Calculated properties

bare (0001)-oriented Co, band of the C-C stretch of CH bonded to two C (mixed with the bend of CH bonded to two C and Co; the 4th highest in wavenumber of 4 such; one mode per cell) at the reacting site after the step aniline → NHPh* + H* (aniline dissociates at a bond to H), A_cell = 0.8 nm² | DFT (PBEsol) (remark: not checked against measurements; the product may have lower forms) | integrated IR absorption intensity per cell, polarised along the surface normal 1.4 km/mol
wet-etch step in which HF and H3O⁺ in water jointly break the Si-O bond of the SiGe cluster model SiH(GeH3)2-OH, associative mechanism, 3 additional explicit waters, preformed etchant complex at 1 mol/L | ωB97M-V/C-PCM//B3LYP-D4 (remark: this method missed its lab check) | reactant-complex free energy at 25 °C, referenced to the free reactants 27.5 kJ mol⁻¹ | ΔG(separated reactants → TS1) for Si-F formation with 3 H transfers at 25 °C 47.5 kJ mol⁻¹ | free energy of the adduct intermediate relative to the isolated reactants at 25 °C 21.4 kJ mol⁻¹ | ΔG of the product complex vs. separated reactants (25 °C) 6.8 kJ mol⁻¹
InGaZnO4 (amorphous, surface OH: 6.9 nm⁻²), band of the O-H stretch of OH bonded to Ga and In (one mode per cell) at the reacting site after the step O-SiH2(NHtBu)* + H2O → O-SiH2(OH)* + tBuNH2 (earlier: SiH2(NHtBu)2 binds at O-H and loses NHtBu as tBuNH2), A_cell = 1.2 nm² | DFT (PBEsol) (remark: not checked against measurements; one small patch, and a learned potential made the glass; the product may have lower forms) | integrated IR absorption intensity per cell, polarised along the surface normal 16 km/mol
α-cristobalite SiO2(101) with a single-silanol surface concentration of 4.9 × 10¹⁴ cm⁻², reaction O-H* + ZnMe2 → O-ZnMe* + CH4 (first ligand exchange), lateral cell size 1.63 nm² | HSE06-D3(BJ)//r2SCAN+rVV10 with a CCSD(T) cluster correction (remark: not checked against measurements) | energy of adsorption of the unreacted species (exothermic taken as negative) -0.61 eV | ΔE from infinitely separated reactants to infinitely separated products -1.40 eV | energy of the adsorbed products relative to the separated reactants, prior to desorption -1.58 eV | E_des of the gas-phase product 0.18 eV
bond-breaking step RhCl3* → RhCl2* + Cl* on hydrogen-precovered rhodium (111), 11.9 H nm⁻², lateral cell area: 1.01 nm² | r2SCAN+rVV10//rev-vdW-DF2 (remark: the same calculation in rev-vdW-DF2 missed its lab check on clean surfaces' barriers; the slab's lower magnetic state isn't used; the clean surface's value is doubtful) | TS energy shift, covered minus clean surface, gas-referenced 1.24 eV
Ga on Al's site near the interface of amorphous Al2O3 on amorphous In3GaZn2O8, 1.7 Å into the amorphous Al2O3 from interface 1, at a site bonded to 4 O | hybrid DFT (HSE06) (remark: one site in one model) | total spin magnetisation in charge state 0 0.00 Bohr magnetons | d_min of the Ga atom (bond to O, q = 0) 1.814 Å | IAO charge on the gallium atom (q = 0) 1.15 e
the gas-phase ligand exchange AlH(CH3)2 + Al(N(CH3)2)3 → Al(N(CH3)2)(CH3)2 + AlH(N(CH3)2)2 | ωB97X-D3(BJ) | reaction entropy change ΔS at 298 K and a pressure of 1 bar 7.7 J/(mol K) | ΣZPE(products) − ΣZPE(reactants) 2.7 kJ mol⁻¹
hydroxylated monoclinic ZrO2(-111), with 2.3 terminal OH, 2.3 bridging OH and 2.3 H2O per nm², C atom (in C9H24HfN3; bonded to 2 H, N and C; one of 3 alike) of the adsorbed product of the step O-H* + Hf(NEtMe)4 → O-Hf(NEtMe)3* + HNEtMe, coverage 0.75 per nm² | HSE06 ΔSCF on r2SCAN+rVV10 geometries (remark: its lab check passed, but had no case like this; the product may have lower forms) | C 1s BE (vs. E_vac of the adsorbate-free surface, one-point calibration to experiment) 290.04 eV
hexagonal Ti2AlC (space group P63/mmc, hexagonal), Sb_i defect | PBEsol on r2SCAN geometries (remark: not checked against measurements; it pushes an atom of Al off its site) | solution energy of Sb relative to bulk Sb -0.09 eV
amorphous In-Ga-Zn-O (In:Ga:Zn = 3:1:1), In atom (bonded to 6 O at 2.15 to 2.28 Å), quenched structure 6, no defects | r2SCAN with semicore states (remark: such values missed their lab check, which had only other elements; a learned potential made the glass) | QCC C_Q for In-115 -114 MHz
amorphous In-Ga-Zn-O (In:Ga:Zn = 1:2:1), O atom (bonded to 1 In and 2 Ga; 3.56 Å from the defect) at an O vacancy holding one H (charge +1; as H on metal; the missing O was bonded to 1 In, 1 Ga and 1 Zn; nearest metals Zn at 2.0 Å, Ga at 2.0 Å, In at 2.9 Å, Ga at 3.1 Å and Ga at 3.2 Å) | HSE06 on r2SCAN geometries (remark: such values missed their lab check; a learned potential made the glass) | ¹⁷O quadrupole coupling C_Q (eQV_zz/h) 5.01 MHz
P42/nmc-phase HfO2 whose cation sites are 6.25% Li and whose O sites are 4.69% vacant, the vacancies compensating the dopant, fully relaxed, single Hf30Li2O61 SQS | HSE06 on r2SCAN+rVV10 geometries (remark: not checked against measurements; the tetragonal cell is distorted, and is tetragonal only on average) | highest occupied energy level vs. that of the polar Pca2_1 polymorph, aligned on the anions 0.04 eV | E_CBM − E_CBM(polar Pca21 phase), aligned at the anions 0.23 eV
gaseous CoF2Cl, name: chlorodifluorocobalt | G0W0@ωB97X-D3(BJ)//ωB97X-D3(BJ) (remark: not checked against measurements) | IE of occupied level 1, numbered from the top with degenerate levels merged 12.6 eV | IE of occupied level 2, numbered from the top with degenerate levels merged 12.7 eV | IE of occupied level 3, numbered from the top with degenerate levels merged 12.9 eV | IE of occupied level 4, numbered from the top with degenerate levels merged 13.0 eV | IE of occupied level 5, numbered from the top with degenerate levels merged 13.3 eV | IE of occupied level 6, numbered from the top with degenerate levels merged 14.4 eV
Si–O bond cleavage in Si(OSiH3)2(OH)-OH (SiO2 cluster model) by HF2⁻ and NH4⁺ in aqueous solution, associative mechanism, 3 additional explicit waters, preformed etchant complex at 1 mol/L | LC-ωPBE-D3(BJ)/SMD//B3LYP-D4 (remark: this method missed its lab check) | Gibbs free energy of activation ΔG‡ at 25 °C for the greatest climb from the reactants or any previously reached minimum 58.6 kJ mol⁻¹ | per-bond log10 TST rate (rate in s⁻¹) for 1 M preassociated etchant at T = 25 °C 2.5
4H-silicon carbide, B_Si-Al_Si pair, 4H polytype, charge -1, spin 1/2, on the hexagonal site of Si and the quasi-cubic site of Si, about Cs symmetry, nucleus: Si with 4 C at 1.85 to 1.90 Å, 1.86 Å from the atom with the most spin, mean of 2 alike | r2SCAN on HSE06 geometries | Voronoi spin population of the atom 0.004 electrons
the reaction Cu(P(CH3)3)(acac)* → Cu(acac)* + P(CH3)3* on Al-terminated θ-CuAl2(001) precovered with 1.6 acac per nm², 1.83 nm² cell, acac: acetylacetonate | RPBE//rev-vdW-DF2 (remark: the surface itself rearranges; an adsorbed state may be short-lived; it may split as it lands; the saddle has no imaginary mode on a rigid slab) | transition-state energy relative to the adsorbed reactant 0.96 eV
the reaction CH3NC(CH2)N* → CH2CN* + CH3N* on Al-terminated NiAl(100) | RPBE//rev-vdW-DF2 | transition-state energy relative to the adsorbed reactant 1.14 eV
amorphous In-Ga oxide (In:Ga = 1:2), O atom (bonded to 3 In and 1 Ga; 3.55 Å from the defect) at interstitial H (charge +1; as a hydroxyl; nearest metals Ga at 2.3 Å, In at 2.7 Å, Ga at 3.1 Å, In at 3.3 Å and Ga at 3.3 Å) | HSE06 on r2SCAN geometries (remark: such values missed their lab check; a learned potential made the glass) | ¹⁷O quadrupole coupling C_Q (eQV_zz/h) -2.84 MHz
the aqueous cleavage of the Ge-Ge bond of Ge(GeH3)(OH)2-GeH3 (a cluster model of germanium) by water, 6 further explicit waters, in pure water, direct path with no adduct | r2SCAN-D4/SMD//B3LYP-D4 (remark: this method missed its lab check) | reactant-complex free energy at 25 °C, referenced to the free reactants 2.4 kJ mol⁻¹ | Gibbs free energy of TS1 (Ge–O formation, Ge–Ge cleavage and H transfer) relative to the separated reactants at 25 °C 116.3 kJ mol⁻¹ | G(intermediate) − G(separated reactants) at 25 °C (bond broken, new group on the center) 109.0 kJ mol⁻¹ | ΔG of the product complex vs. separated reactants (25 °C) 1.1 kJ mol⁻¹
rhombohedral LaAlO3 (space group R-3c), Sc on Al's site, in its lowest form at each charge | hybrid DFT (HSE06) (remark: rough, as the host's stress is far from linear; not checked against measurements) | lowest principal elastic dipole moment at charge 0 (positive sign: defect expands the lattice) 14.3 eV | intermediate eigenvalue of the elastic dipole tensor in charge state 0 (positive for lattice expansion) 16.5 eV | largest eigenvalue of the defect force-dipole tensor at charge 0 (positive when the defect expands the lattice) 16.5 eV
gas-phase ion-pair formation e⁻ + Pt(CO)3(PMe3) → Pt(CO)3⁻ + PMe3⁺ + e⁻ | r2SCAN-D4//ωB97X-D3(BJ) (remark: not checked against measurements) | 0 K thermochemical threshold energy 7.25 eV
adsorbed Cl atom on the Si-terminated NbSi2(10-12) surface precovered with 13.7 F atoms/nm², lateral cell area: 1.53 nm² | optB88-vdW//rev-vdW-DF2 (remark: the same calculation in rev-vdW-DF2 missed its lab check on clean surfaces; the surface itself rearranges; may include a further rebuilding of the surface) | adsorption energy E_ads (negative = bound) -3.21 eV | ΔΔE_ads vs. clean surface (positive = weaker binding) 0.46 eV
decomposition of CH3CH2OH* into CH2CH2OH* and H* over Ru(0001) with MeCp preadsorbed at 1.9 × 10¹⁴ cm⁻², lateral cell area: 1.59 nm² | harmonic transition-state theory on RPBE//rev-vdW-DF2 | log10 of the site-normalized backward rate constant in s⁻¹ at unit coverages, 300 °C 4.0
substitutional Re on the Zr site in amorphous Ru50Zr50, averaged over the different sites | RPBE on r2SCAN geometries (remark: not checked against measurements; a learned potential made the glass; only 1 site gave a value; sites were chosen for an easy hop of the host's atom) | binding energy to a neighboring Zr vacancy (positive = attractive) -0.04 eV | hopping barrier to a neighbouring vacant Zr site 0.79 eV
amorphous In-Ga oxide (In:Ga = 1:5), In atom (bonded to 5 O; 3.40 Å from the defect) at an O vacancy with one H 3.0 Å away (charge -1; as H on metal; the missing O was bonded to 3 Ga; the metals nearest to the vacant site are Ga at 1.4 Å, Ga at 1.7 Å, Ga at 2.2 Å, Ga at 3.5 Å and Ga at 3.5 Å) | DFT (r2SCAN) (remark: not checked against measurements; a learned potential made the glass; metals trap two of the electrons, and in HSE06 such forms are almost never as stable as charge +1; includes a lasting rearrangement of the glass; without the cell's charged background, about 0.2 eV higher per unit of positive charge; with the core hole its sign may differ) | initial-state chemical shift of the In 1s binding energy from its mean in the defect-free film 0.03 eV | initial-state In 1s core-level binding energy shift relative to the same atom in the defect-free structure 0.07 eV
amorphous In-Ga-Zn-O (In:Ga:Zn = 1:3:6), O atom (bonded to 1 In, 1 Ga and 1 Zn; 3.88 Å from the defect) at interstitial H (charge +1; as a hydroxyl; nearest metals Zn at 2.5 Å, Ga at 2.7 Å, In at 2.8 Å, Zn at 3.0 Å and Zn at 3.1 Å) | DFT (r2SCAN) (remark: not checked against measurements; a learned potential made the glass; without the cell's charged background, about 0.2 eV higher per unit of positive charge; with the core hole its sign may differ) | initial-state chemical shift of the O 1s binding energy from its mean in the defect-free film 0.37 eV | initial-state O 1s core-level binding energy shift relative to the same atom in the defect-free structure 0.21 eV
pre-reaction complex of the gas-phase ligand exchange SnHCl + AlH3 → SnH2 + AlH2Cl, in the singlet electronic state | ωB97X-D3(BJ) | S − ΣS(free reactants) at 298 K, 1 bar -146.0 J/(mol K) | Sn···Al separation in the additional bonding contact between the reactants 2.86 Å | Mayer bond order for the additional inter-reactant Sn-Al bond 0.37 | H···Al separation in the additional bonding contact between the reactants 1.74 Å | Mayer bond order for the additional inter-reactant H-Al bond 0.50 | Hirshfeld group charge Q of the atoms originating from the first reactant 0.05 e
hydroxylated monoclinic HfO2(001), with 7.6 bridging OH per nm², surface O atom (bonded to 2 Hf, and to Hf of the adsorbate; 0.8 Å below the adsorbate-free surface's top heavy atom; one of 2 alike) beside the adsorbed product of the step O-HfCl3* + H2O → O-HfCl2(OH)* + HCl (earlier: HfCl4 binds at O-H and loses Cl as HCl), coverage 0.95 per nm² | HSE06 ΔSCF on r2SCAN+rVV10 geometries (remark: its lab check passed, but had no case like this; the product may have lower forms) | O 1s BE (vs. E_vac of the adsorbate-free surface, one-point calibration to experiment) 535.12 eV | O 1s chemical shift referenced to the substrate's own O 1s line -0.19 eV
aqueous Zr-O scission with H2PO4⁻ as the etching species (Zr(OH)3-OZr(OH)3 cluster for ZrO2), pathway with the entering group first bound to the metal, at 1 M etchant with 3 more explicit waters | ωB97M-V/C-PCM//B3LYP-D4 (remark: this method missed its lab check; the change with temperature is unreliable; the metal has fewer neighbors than in many solids, so may react far more easily than its film; the metal may hold too few waters; ωB97M-V's barriers on metals are below measured ones; forms with a further bridge, which can be much lower, were left out) | log10 of the Eyring rate constant per bond (s⁻¹) at 80 °C and 1 M etchant 4.9 | log10 of the Eyring rate constant per bond (s⁻¹) at 160 °C and 1 M etchant 6.5
gaseous TiCp2Me2, name: bis(cyclopentadienyl)dimethyltitanium | G0W0@ωB97X-D3(BJ)//ωB97X-D3(BJ) (remark: not checked against measurements) | IE of occupied level 13, numbered from the top with degenerate levels merged 20.7 eV | IE of occupied level 14, numbered from the top with degenerate levels merged 22.6 eV | IE of occupied level 15, numbered from the top with degenerate levels merged 27.0 eV
wurtzite zinc oxide, V_Zn-N_O pair, overall spin moment 2 μB when the defect charge is +1, 1 μB when it is 0, metastable arrangement when it is +1 | HISS + one-dimensional multiphonon theory with HSE06 coupling (remark: one charge is never the lowest (negative U); such values missed their lab check badly, and real capture can be far faster) | direct multiphonon-emission cross section for valence-band hole capture at 300 K, q = 0 5.3e-19 cm²
alpha-alumina, Ga_Al-C_Al pair, charge 0, spin 1/2, about C1 symmetry, nucleus: Ga with 6 O at 1.79 to 2.23 Å, part of the defect, 3.18 Å from the atom with the most spin | r2SCAN on HSE06 geometries (remark: this charge is never the stable one; the isotropic part lacks core polarization; in a test radical the isotropic part was over 25% off the all-electron value) | gallium-69 contact hyperfine constant 80.2 MHz | b(⁶⁹Ga) (axial hf term, A∥ = a + 2b) 3.43 MHz